With DFT (r2SCAN), we obtain for an O atom (bonded to 1 In and 2 Ga; 2.81 Å from the defect) at interstitial H (charge -1; as a hydroxyl; nearest metals In at 2.4 Å, In at 2.5 Å, Ga at 2.9 Å, Ga at 2.9 Å and In at 3.1 Å) in amorphous In-Ga-Zn oxide (In:Ga:Zn = 4:2:3) (remark: not checked against measurements; a learned potential made the glass; it may ionize in a larger cell; metals trap two of the electrons, and in HSE06 such forms are almost never as stable as charge +1; includes a lasting rearrangement of the glass; without the cell's charged background, about 0.2 eV higher per unit of positive charge; with the core hole its sign may differ) an O 1s BE shift (initial state only) vs. mean O BE of the defect-free film of 0.40 eV and an initial-state O 1s core-level binding energy shift relative to the same atom in the defect-free structure of 0.06 eV.